Task: estimate the r2SCAN ΔSCF on r2SCAN+rVV10 geometries result for a surface F atom (bonded to 2 Hf; 3.3 Å below the adsorbate-free surface's top heavy atom) beside adsorbed atomic O on fluorinated (-111) face of monoclinic-phase HfO2 carrying 18.3 fluorine atoms per square nanometer (coverage 0.76 × 10¹⁴ cm⁻²) (remark: its lab check passed, but had no case like this; the surface is metastable, as it has a lower form; a bond of the surface opens).
Answer: F 1s core-level binding energy (CLBE, from the surface's pre-adsorption vacuum level, aligned to one measured peak) 693.13 eV